Simulation summary

## tetragonal (P42/nmc) HfO2:Ho with Ho at a cation-site fraction of 18.8% and compensating V_O at an O-site fraction of 4.69%, cell and ions relaxed to zero stress, single Hf26Ho6O61 SQS cell
HSE06 hybrid DFT results
remark: not checked against measurements; the tetragonal cell is distorted, and is tetragonal only on average; nearer to cubic than to tetragonal
shortest cell edge in the pseudocubic setting: 5.121 angstrom
intermediate pseudocubic lattice constant: 5.129 angstrom
largest pseudocubic lattice parameter: 5.153 angstrom

## Ti-doped tetragonal Hf0.5Zr0.5O2 (P42/nmc) with 12.5% of the cation sites substituted, polar-phase (001) in-plane lattice, ε_∥ = -2%, this phase in its lowest-energy epitaxial orientation, single quasirandom Hf14Zr14Ti4O64 supercell
DFT-LDA results
remark: not checked against measurements; the tetragonal cell is distorted, and is tetragonal only on average
shortest cell edge in the pseudocubic setting: 4.854 angstrom
intermediate pseudocubic lattice constant: 5.068 angstrom
largest pseudocubic lattice parameter: 5.185 angstrom

## antipolar orthorhombic (Pbca) HfO2 with N on 3.12% of the anion sites and F on 3.12% of the anion sites, Hf32O60N2F2 supercell, zero stress
DFT-LDA results
remark: not checked against measurements
shortest cell edge in the pseudocubic setting: 4.958 angstrom
intermediate pseudocubic lattice constant: 5.018 angstrom
largest pseudocubic lattice parameter: 5.176 angstrom

## monoclinic (P21/c) ZrO2 with Ho on 12.5% of the cation sites and compensating vacancies on 3.12% of the O sites, stress-free, one quasi-random Zr28Ho4O62 cell
HSE06 hybrid DFT results
remark: not checked against measurements
shortest cell edge in the pseudocubic setting: 5.193 angstrom
intermediate pseudocubic lattice constant: 5.222 angstrom
largest pseudocubic lattice parameter: 5.345 angstrom

## tetragonal (P42/nmc) HfO2:Y with Y at a cation-site fraction of 12.5% and compensating V_O at an O-site fraction of 3.12%, polar-phase (111) in-plane lattice, ε_∥ = -2%, this phase in its lowest-energy epitaxial orientation, single quasirandom Hf28Y4O62 supercell
r2SCAN meta-GGA results
remark: not checked against measurements; the tetragonal cell is distorted, and is tetragonal only on average
shortest cell edge in the pseudocubic setting: 5.101 angstrom
intermediate pseudocubic lattice constant: 5.113 angstrom
largest pseudocubic lattice parameter: 5.116 angstrom

## tetragonal (P42/nmc) HfO2 with La on 9.38% of the cation sites and V on 9.38% of the cation sites, stress-free, one quasi-random Hf26La3V3O64 cell
DFT-LDA results
remark: not checked against measurements; the tetragonal cell is distorted, and is tetragonal only on average
shortest cell edge in the pseudocubic setting: 5.057 angstrom
intermediate pseudocubic lattice constant: 5.092 angstrom
largest pseudocubic lattice parameter: 5.128 angstrom

## antipolar orthorhombic ZrO2 (Pbca) with 12.5% of the cations replaced by Gd and 6.25% of the anions by F, cell and ions relaxed to zero stress, single Zr28Gd4O60F4 SQS cell
r2SCAN meta-GGA results
remark: not checked against measurements
shortest cell edge in the pseudocubic setting: 5.108 angstrom
intermediate pseudocubic lattice constant: 5.164 angstrom
largest pseudocubic lattice parameter: 5.305 angstrom

## Pr-doped antipolar orthorhombic Pbca ZrO2 with 6.25% Pr on the cation sites and 1.56% charge-compensating O vacancies on the O sites, cell and ions relaxed to zero stress, single Zr30Pr2O63 SQS cell
r2SCAN meta-GGA results
remark: not checked against measurements
shortest cell edge in the pseudocubic setting: 5.073 angstrom
intermediate pseudocubic lattice constant: 5.139 angstrom
largest pseudocubic lattice parameter: 5.294 angstrom

## antipolar orthorhombic (Pbca) ZrO2 with Ga on 6.25% of the cation sites and compensating vacancies on 1.56% of the O sites, clamped to the polar phase's (111) plane at 0% biaxial strain, in its own lowest orientation, one quasi-random Zr30Ga2O63 cell
r2SCAN meta-GGA results
remark: not checked against measurements
shortest cell edge in the pseudocubic setting: 5.034 angstrom
intermediate pseudocubic lattice constant: 5.098 angstrom
largest pseudocubic lattice parameter: 5.256 angstrom

## tetragonal (P42/nmc) HfO2 with N on 1.56% of the anion sites and F on 1.56% of the anion sites, stress-free, Hf32O62NF cell
DFT (PBEsol) results
remark: not checked against measurements; the tetragonal cell has distorted in this method
shortest cell edge in the pseudocubic setting: 5.058 angstrom
intermediate pseudocubic lattice constant: 5.081 angstrom
largest pseudocubic lattice parameter: 5.185 angstrom

## Se-substituted tetragonal HfO2 (P42/nmc) with Se on 1.56% of the anion sites, Hf32O63Se supercell, zero stress
DFT-LDA results
remark: not checked against measurements; the tetragonal cell is distorted, and is tetragonal only on average
shortest cell edge in the pseudocubic setting: 5.040 angstrom
intermediate pseudocubic lattice constant: 5.069 angstrom
largest pseudocubic lattice parameter: 5.181 angstrom

## t-phase HfO2 (P42/nmc) doped with 3.12% Y (cation-site basis) and 1.56% H (anion-site basis), cell and ions relaxed to zero stress, single Hf31YO63H SQS cell
r²SCAN+rVV10 results
remark: not checked against measurements
shortest cell edge in the pseudocubic setting: 5.054 angstrom
intermediate pseudocubic lattice constant: 5.054 angstrom
largest pseudocubic lattice parameter: 5.178 angstrom

## (Sr, W):Hf0.5Zr0.5O2, antipolar orthorhombic Pbca, Sr/(all cations) = 3.12%, W/(all cations) = 3.12%, cell and ions relaxed to zero stress, single Hf15Zr15SrWO64 SQS cell
r²SCAN+rVV10 results
remark: not checked against measurements
shortest cell edge in the pseudocubic setting: 5.024 angstrom
intermediate pseudocubic lattice constant: 5.080 angstrom
largest pseudocubic lattice parameter: 5.245 angstrom

## (Al, W):HfO2, antipolar orthorhombic Pbca, Al/(all cations) = 12.5%, W/(all cations) = 6.25%, cell and ions relaxed to zero stress, single Hf26Al4W2O64 SQS cell
DFT (PBEsol) results
remark: not checked against measurements
shortest cell edge in the pseudocubic setting: 4.944 angstrom
intermediate pseudocubic lattice constant: 5.003 angstrom
largest pseudocubic lattice parameter: 5.171 angstrom

## N-substituted o-HfO2 (Pca2₁, polar) with N on 3.12% of anion sites and compensating vacancies on 1.56% of O sites, Hf32O61N2 supercell in its lowest-energy orientation, clamped to the -2% biaxially strained (111) plane of the polar phase
r²SCAN+rVV10 results
remark: not checked against measurements
shortest cell edge in the pseudocubic setting: 4.996 angstrom
intermediate pseudocubic lattice constant: 5.023 angstrom
largest pseudocubic lattice parameter: 5.191 angstrom

## tetragonal (P42/nmc) Hf0.5Zr0.5O2 with Al on 6.25% of the cation sites and F on 3.12% of the anion sites, stress-free, one quasi-random Hf15Zr15Al2O62F2 cell
r2SCAN meta-GGA results
remark: not checked against measurements; the tetragonal cell has distorted in this method
shortest cell edge in the pseudocubic setting: 5.071 angstrom
intermediate pseudocubic lattice constant: 5.072 angstrom
largest pseudocubic lattice parameter: 5.229 angstrom